DFT results

Formula; Symmetry; Functional; Remark; Static k value
MgZn3S2TeSe; Pm; GGA-PBEsol; doubtful; 9.8
SrCaSCl2; P2/m; r²SCAN+D4; -; 6.6
InPS3Se; P1; GGA-PBEsol; -; 10.1
BeZn3TeS3; R3m; GGA-PBEsol; -; 9.7
YAgSe2; P-421m; GGA-PBEsol; doubtful; 18.1
In2Al3P5; R3m; GGA-PBEsol; -; 11.7
Cd4Zn3S7; Imm2; GGA-PBEsol; doubtful; 9.6
ZnAl2SnN4; Pm; GGA-PBEsol; doubtful; 10.8
CaZnGe2N4; I-4; GGA-PBEsol; -; 12.0
CdZn4Se3Te2; Imm2; GGA-PBEsol; doubtful; 11.6
CuAlSeS; Cc; GGA-PBEsol; -; 9.5
Na4SeS3; P3m1; GGA-PBEsol; doubtful; 8.3